Computed values

monolayer of WSe2 atop a polar Ga2Se3 monolayer isostructural with α-In2Se3, 2×2 on √3×√3 cells, rotated by 30°, the polar layer strained to fit, as the polar layer's dipole switches from away from WSe2 to toward it / rev-vdW-DF2 (remark: not checked against measurements; sensitive to the choice of valence shells) / energy change per unit area 1.20 meV/Å^2
Al2Pt in Fm-3m, cobalt substitutional on aluminum / PBEsol on r²SCAN geometries (remark: not checked against measurements) / Co impurity formation energy, referenced to bulk Co and bulk Al 1.85 eV
individual Re atom on the (100) surface of W / transition-state theory on RPBE with r²SCAN+rVV10's prefactor (remark: the same calculation in r2SCAN+rVV10 missed its lab check on barriers) / surface-diffusion hop rate per path, second-lowest-barrier direction, 25 °C 5.7e-26 s⁻¹ / surface-diffusion hop rate per path, second-lowest-barrier direction, 100 °C 2.1e-18 s⁻¹ / surface-diffusion hop rate per path, second-lowest-barrier direction, 250 °C 9.3e-10 s⁻¹ / surface-diffusion hop rate per path, second-lowest-barrier direction, 400 °C 5.7e-05 s⁻¹
TaN in P-6m2, Ar migration by the interstitial mechanism, at rest Ar takes a site of N and pushes that atom out, in the slowest direction, within the (001) plane / r²SCAN + harmonic transition-state theory (remark: not checked against measurements; the small cell strains the interstitial, raising its energy; a lower, broken-up form of the interstitial isn't counted; the small cell strains the saddle, raising its energy; a lower path may have been missed; most of the impurity would be trapped at vacancies, so a measured diffusivity would be lower; reaching this path from the most stable site may cost more) / log10 of the diffusion coefficient in m²/s at 100 °C -50.8 / log10 of the diffusion coefficient in m²/s at 400 °C -31.2 / log10 of the diffusion coefficient in m²/s at 800 °C -22.1 / diffusion activation energy Q (from the slope of the Arrhenius plot at 400 °C) 3.26 eV / log10 D_0 (D_0 in m²/s, T = 400 °C) -6.8
a-InGaZnO4 terminated by OH at an areal density of 6.9 nm⁻², band of the Si-H stretch of SiH3 bonded to O (the 3rd highest in wavenumber of 3 such; one mode per cell) at the reacting site before the step O-H* + O-SiH3* → (O)2SiH2* + H2 (earlier: SiH3(NiPr2) binds at O-H and loses NiPr2 as HNiPr2), 1.2 nm² cell / rev-vdW-DF2 (remark: one small patch, and a learned potential made the glass) / average length of the stretching bonds 1.508 Å
hexagonal GaN, pair made of a calcium substitutional on gallium and a phosphorus substitutional on nitrogen, net spin 1 μB at charge +2 and 0 μB at charge +1, in a metastable form at charge +2 / DD-r²SCAN (remark: it has rearranged away from the named sites; one charge is never the lowest (negative U); such values missed their lab check) / vertical emission energy for radiative electron capture at charge state +2 2.61 eV / vertical excitation energy from the VBM to the defect level, initial charge state +2 1.08 eV
HfO2 (amorphous, 6.7 surface OH per nm²), N atom (bonded to 2 C and Si, and to Hf of the surface) of intact adsorbed SiH3(NMe2), coverage 0.84 per nm² / r²SCAN+rVV10 (remark: one small patch, and a learned potential made the glass) / N-C bond distance 1.48 Å / N-Si bond distance 1.79 Å / length of the N-Hf bond to the substrate 2.59 Å / height above the topmost non-hydrogen atom of the adsorbate-free surface -1.0 Å
amorphous InZnO_x (In/Zn = 2/1), O atom (bonded to 2 In and 1 Zn at 2.04 to 2.12 Å), defect-free, quenched sample 4 / HSE06 on r²SCAN geometries (remark: such values missed their lab check; a learned potential made the glass; the sign means little, as η is near 1) / ¹⁷O quadrupole coupling constant (C_Q) 5.33 MHz
(2×2)-O_hcp/Ru(0001) at θ_O = 0.25, Si atom (in a molecule with no bond to the surface; bonded to O and 3 C) of intact adsorbed SiMe3(OEt), coverage 0.99 per nm² / PBEsol ΔSCF on r²SCAN+rVV10 geometries (remark: not checked against measurements; the hole is probably overscreened in this small cell) / core-level Si 2p3/2 binding-energy shift (relative to Si bonded to O and 3 C in gaseous SiMe3(OEt), after adding the adsorbate-free surface's work function) -0.13 eV
corundum (Al2O3), pair made of a nitrogen substitutional on oxygen and a silicon substitutional on aluminum, in its lowest form at each charge / DFT-r2SCAN (remark: the supercell may bias an open shell's anisotropy; not checked against measurements) / change in formation energy per unit tensile biaxial strain in the (001) plane for charge state +1 with the Fermi level at the valence band maximum 85 meV/% / strain derivative of the defect formation energy for uniaxial stress along [100] (tensile strain positive), charge state +1, E_F at the VBM, minimum over defect orientations 14 meV/% / max ∂E_form/∂ε for [100] uniaxial stress, tension positive, maximum taken over orientations, charge state q = +1, ε_F = VBM 44 meV/%
a Ga dangling bond (backed by three N) with added NH2 near the interface of Si3N4 on the polar faces of Al0.25Ga0.75N, 0.6 Å into the Al0.25Ga0.75N from interface 1, the metal face, (0001), of Al0.25Ga0.75N against Si3N4 / DFT-r2SCAN (remark: one site in one model; shallow levels aren't counted; a lower structure may be missing; the passivant also bonds to other atoms; the carrier is trapped on other atoms nearby; its depth differs with its charge) / stable defect charge at E_F − E_V = 0, with E_V that of Al0.25Ga0.75N 1 e / stable charge q at the Al0.25Ga0.75N conduction-band edge Fermi level position 0.00 e
amorphous In-Ga oxide (In:Ga = 1:5), O atom (bonded to 1 In and 2 Ga; 3.31 Å from the defect) at interstitial H (charge +1; as a hydroxyl; nearest metals Ga at 2.5 Å, Ga at 2.6 Å, In at 2.8 Å, Ga at 2.8 Å and Ga at 2.8 Å) / DFT-r2SCAN (remark: not checked against measurements; a learned potential made the glass; includes a lasting rearrangement of the glass; without the cell's charged background, about 0.2 eV higher per unit of positive charge; with the core hole its sign may differ) / initial-state O 1s core-level binding energy shift relative to the O average in the defect-free film 0.17 eV / ΔE_B(O 1s, initial state) with respect to the same site in the defect-free cell -0.14 eV